Compound	System	Theory	Remark	C 1s ΔBE relative to C bonded to H, O and 2 C in gaseous isopropyl alcohol [eV]
bare anatase TiO2(101)	C atom (bonded to H, O and 2 C) of intact adsorbed iPrOH, coverage 0.86 per nm²	PBEsol ΔSCF on r2SCAN+rVV10 geometries	not checked against measurements	-0.24